Computed values

Q: What does DFT-r2SCAN give for Sm2NiRh (P21/m) (remark: 4f moments left out)?
A: The net moment is 0.00 μB/atom.

Task: estimate the r²SCAN+rVV10 result for Sb8Se3S9 (P-1).
Answer: net moment 0.00 μB/atom